First-principles data

Task: estimate the rev-vdW-DF2//r2SCAN+rVV10 result for the reaction Al(acnac)2* + F* + Hacnac(g) → Al(acnac)3* + HF(g) (acnac = 4-iminopent-2-en-2-olate) at a top Al atom (originally bonded to 6 F) on α-AlF3(01-12) at its sixfold site (1.92 nm² cell) (remark: not checked against measurements; a state may be metastable; crowded by its periodic images).
Answer: reaction energy of the ligand uptake step 1.96 eV

Task: estimate the rev-vdW-DF2//r2SCAN+rVV10 result for the reaction NiH* + F* + H2(g) → NiH2* + HF(g) at a top Ni atom (originally bonded to 5 F) on (110) NiF2 surface (lateral cell area of 1.20 nm²) (remark: not checked against measurements; its electronic state is in doubt).
Answer: reaction energy of the ligand uptake step 0.81 eV

Task: estimate the rev-vdW-DF2//r2SCAN+rVV10 result for the reaction Sn(tfac)3* + Htfac(g) → Sn(tfac)4* + H* (on O) (tfac = trifluoroacetylacetonate) at a top Sn atom (originally bonded to 5 O) on bare rutile SnO2(110) (1.29 nm² cell) (remark: not checked against measurements; a state may be metastable; crowded by its periodic images; sensitive to the slab's thickness).
Answer: reaction energy of the ligand uptake step -0.65 eV

Q: What does ωB97M-V//r2SCAN+rVV10 give for the reaction Hf(Me2amd)* + H(Me2amd)(g) → Hf(Me2amd)2* + H* (on O) (Me2amd = N,N'-dimethylacetamidinate) at a top Hf atom (originally bonded to 6 O) on adsorbate-free m-HfO2(-111) (lateral cell area of 1.31 nm²) (remark: not checked against measurements; a state may be metastable)?
A: The reaction energy of the ligand uptake step is -1.15 eV.

Task: estimate the HSE06-D3(BJ)//r2SCAN+rVV10 result for the reaction Al(OCH3)2* + CH3OH(g) → Al(OCH3)3* + H* (on O) at a top Al atom (originally bonded to 3 O) on clean α-Al2O3(0001) (lateral cell area of 1.37 nm²) (remark: not checked against measurements).
Answer: reaction energy of the ligand uptake step -3.34 eV

Task: estimate the rev-vdW-DF2//r2SCAN+rVV10 result for the reaction SnBr3* + F* + SiBr4(g) → SnBr4* + SiFBr3(g) at a top Sn atom (originally bonded to 6 F) on (001) SnF4 surface (lateral cell area of 1.65 nm²) (remark: not checked against measurements; a state may be metastable).
Answer: reaction energy of the ligand uptake step -0.78 eV

Q: What does RPBE//r2SCAN+rVV10 give for the reaction Zr* + F* + HBr(g) → ZrBr* + HF(g) at a top Zr atom (originally bonded to 6 F) on amorphous form of ZrF4 (lateral cell area of 1.39 nm²) (remark: not checked against measurements; one site of one small amorphous model)?
A: The reaction energy of the ligand uptake step is 0.36 eV.